Computed values

DFT (PBEsol) predicts that hexagonal LuFe$_4$B in P6/mmm has a N(E) within ~0.4 eV of E$_F$ of 0.866 states/eV per atom, a spin polarization ratio near the Fermi energy of -18.04 % and a highest spin moment of any atom of 2.261 μ_B.
DFT (PBEsol) gives cubic Nb$_8$TaAl$_3$Mo$_4$ in Pm-3m a N(E) within ~0.4 eV of E$_F$ of 0.745 states/eV per atom.
DFT (PBEsol) predicts that the neutral point defect Vac$_{Pt}$ (site 3 of 3) in orthorhombic La$_4$Pt$_3$Zn in Pmm2 (32-site supercell) has a N(E) within ~0.4 eV of E$_F$ of 0.861 states/eV per atom.
DFT-LDA predicts that the point defect Re$_{Pd}$ in trigonal Pd$_2$In$_3$ in P-3m1 (sublattice concentration 1/12) (remark: doubtful) has a N(E) within ~0.4 eV of E$_F$ of 0.359 states/eV per atom.
r2SCAN meta-GGA predicts that the neutral point defect O$_{i}$ in tetragonal Ti$_2$SiAs$_3$ in P-4m2 (24-site supercell) has a N(E) within ~0.4 eV of E$_F$ of 0.321 states/eV per atom.
r²SCAN+SOC gives Ga substituting for Zn in V2Ir9Zn in P4/mmm (1 in 4) a N(E) within ~0.4 eV of E$_F$ of 0.720 states/eV per atom.
HISS predicts that the neutral point defect Va$_{N}$ (site 1 of 4) in tetragonal V$_3$W$_3$N$_4$ in P4mm (40-site supercell) has a N(E) within ~0.4 eV of E$_F$ of 0.391 states/eV per atom.
DFT-LDA predicts that rhombohedral Ag$_7$Cu$_2$ in R-3 (remark: doubtful) has a N(E) within ~0.4 eV of E$_F$ of 0.244 states/eV per atom.
r2SCAN meta-GGA gives the neutral point defect Co$_{Fe}$ in tetragonal Fe$_2$Co$_3$ in I4/mmm (25-site supercell) a N(E) within ~0.4 eV of E$_F$ of 0.542 states/eV per atom, a spin polarization ratio near the Fermi energy of -51.07 %, a total spin moment per cell of 54.78 μ_B and a highest spin moment of any atom of 2.916 μ_B.
HSE06 hybrid DFT gives a neutral Nb vacancy (next to 1 Al, 7 Mo and 6 Nb) in Nb6Mo5Al in C2/m (24-atom cell) a N(E) within ~0.4 eV of E$_F$ of 0.616 states/eV per atom.
r2SCAN meta-GGA gives a neutral As interstitial in ZrIrAs in Imm2 (24-atom cell) a N(E) within ~0.4 eV of E$_F$ of 0.374 states/eV per atom.
DFT (PBEsol) gives orthorhombic Ti$_2$NbCo$_3$ in Imma a N(E) within ~0.4 eV of E$_F$ of 0.840 states/eV per atom, a modulus of rigidity (Hill average) of 76.11 GPa, a VRH-averaged elastic modulus E of 203.4 GPa, a Hill-averaged Poisson ratio of 0.336, a speed of sound (longitudinal, polycrystalline) of 6.264 km s⁻¹ and a transverse elastic wave velocity in the polycrystal of 3.110 km s⁻¹.